DFT results

BiSb3Se2Te4 in Cm by DFT (PBEsol) → lowest optical phonon at the zone centre (negative if imaginary) 37.16 cm⁻¹
BiSbSTe₂ in C2/m by PET-OMAD-S+D3(BJ) (machine-learned potential) → lowest optical phonon at the zone centre (negative if imaginary) 46.61 cm⁻¹
HfWO4 in P-1 by PET-OMAD-S (machine-learned potential) → lowest optical phonon at the zone centre (negative if imaginary) 126.5 cm⁻¹
ordered Sn₀.₅Ge₀.₂₅Si₀.₂₅ in R3m by PET-OMat-S (machine-learned potential) → lowest optical phonon at the zone centre (negative if imaginary) 46.58 cm⁻¹
ThGaSi in I4̄m2 by DFT (PBEsol) → lowest optical phonon at the zone centre (negative if imaginary) 87.25 cm⁻¹
GaAl₄AsSb₄ in P1 by PET-OMat-S+D3(BJ) (machine-learned potential) → lowest optical phonon at the zone centre (negative if imaginary) 48.83 cm⁻¹
GaAlAsSb in R3m by DFT-LDA → lowest optical phonon at the zone centre (negative if imaginary) 53.45 cm⁻¹
Cd4HgTe5 in R3m by DFT (PBEsol) → lowest optical phonon at the zone centre (negative if imaginary) 17.84 cm⁻¹
Ga₂CO in R3m by MACE-MPA-0 (machine-learned potential) → lowest optical phonon at the zone centre (negative if imaginary) 102.2 cm⁻¹
ZrSn₃S₈ in C2/m by SevenNet-l3i5+D3(BJ) (machine-learned potential) → lowest optical phonon at the zone centre (negative if imaginary) 42.61 cm⁻¹
ordered RuGa₀.₅Al₀.₅ in P4/mmm by DFT (PBEsol) → lowest optical phonon at the zone centre (negative if imaginary) 147.0 cm⁻¹
Ga₂AlAs₂Sb in I4̄m2 by DFT (PBE) → lowest optical phonon at the zone centre (negative if imaginary) 58.06 cm⁻¹